compound; system; functional; remark; stable charge with the Fermi level at the VBM of 4H-SiC [e]; stable charge with the Fermi level at the CBM of 4H-SiC [e]
C on Si's site near the interface of SiO2 on 4H-SiC(11-20); 0.6 Å into the amorphous SiO2 from interface 2, at a site bonded to 1 C + 3 O; HISS; "one site in one model; shallow levels aren't counted; involves a charge that breaks a bond of the interface's own; its depth differs with its charge"; 2; -2